Simulation summary

Crystal & System & Functional & Remark & Result \\
\hline
adsorbed O atom on the Si-terminated HfSi(210) surface (b < c < a) & - & rev-vdW-DF2 & - & shortest O-Si distance (adsorbate O, surface Si) 1.75 angstrom; shortest O-Hf distance (adsorbate O, surface Hf) 2.14 angstrom \\
O* on Si-terminated TaSi$_2$(10$\bar{1}$2) pre-covered with 5.9 O nm⁻² & periodic surface cell of 1.53 square nanometres & rev-vdW-DF2 & the surface itself rearranges & shortest O-Si distance (adsorbate O, surface Si) 1.65 angstrom \\